Calculated properties

1. Pt₂HgPo₃(0001) surface (space group P3̄m1, no. 164): DFT (r2SCAN) surface energy σ 0.19 J/m2
2. Y2Ru (space group I4/mcm), (310) surface: DFT (r2SCAN) surface energy σ 1.06 J/m2
3. Sc₆ReSb₂(112̄0) surface (space group P6̄2m, no. 189): r²SCAN+rVV10 surface energy σ 1.29 J/m2
4. Zr3ZnN (space group Cmcm), (010) surface: DFT (PBEsol) surface energy σ 1.80 J/m2
5. SrPd2Pt3 (space group P6/mmm), (11-21) surface: DFT (PBEsol) surface energy σ 1.64 J/m2
6. Al₂Se₃(010) surface (space group Cc, no. 9): DFT (r2SCAN) surface energy σ 0.42 J/m2
7. BaSr3Ti4O12 (space group Pmm2), (010) surface: DFT (r2SCAN) surface energy σ 1.16 J/m2
8. MoSi₁₅F₆₄(111) surface (space group P4̄3m, no. 215): r²SCAN+rVV10 surface energy σ 0.13 J/m2
9. Mg₂OsCu₃(101̄4) surface (space group R3̄m, no. 166): DFT (r2SCAN) surface energy σ 1.67 J/m2
10. Ta₇Nb₈IrC₁₆(132) surface (space group P1̄, no. 2): DFT (r2SCAN) surface energy σ 1.56 J/m2
11. itsiite (Ba₂CaSi₄B₂O₁₄), (101)-oriented surface: DFT (r2SCAN) surface energy σ 1.14 J/m2
12. YSn₂(150) surface (space group Cmcm, no. 63): DFT (r2SCAN) surface energy σ 0.88 J/m2
13. double perovskite Cs₂NaYF₆(210) surface: DFT (r2SCAN) surface energy σ 0.43 J/m2
14. Zr₂Au₃Al₄(021) surface (space group Cmce, no. 64): DFT (r2SCAN) surface energy σ 1.59 J/m2
15. TlBrCl (space group Fmm2), (111) surface: r²SCAN+rVV10 surface energy σ 0.19 J/m2
16. Rb₆PdGe₂(101̄1) surface (space group R3̄m, no. 166): DFT (PBEsol) (remark: perhaps lowered by a distortion) surface energy σ 0.15 J/m2
17. VCr2C2 (space group Cmcm), (001) surface: r²SCAN+rVV10 surface energy σ 2.72 J/m2
18. RbSnTe₃(100) surface (space group P1̄, no. 2): r²SCAN+rVV10 surface energy σ 0.18 J/m2
19. Mo₅Cr₄(332) surface (space group I4/mmm, no. 139), no spin: DFT-LDA surface energy σ 3.31 J/m2
20. Zr₂TcRu(110) surface (space group Fm3̄m, no. 225): DFT (r2SCAN) surface energy σ 2.46 J/m2
21. alpha-MnMoO4-type CrVO₄(110) surface: r²SCAN+U+rVV10 surface energy σ 0.83 J/m2
22. AgIn₂AsTe₂(001) surface (space group I4̄m2, no. 119): DFT (r2SCAN) surface energy σ 0.21 J/m2
23. La3Co2Ga3 (space group C2/m), (001) surface, no spin: DFT (r2SCAN) surface energy σ 0.91 J/m2
24. BaMgSn2 (space group Pnma), (011) surface: DFT (r2SCAN) surface energy σ 0.55 J/m2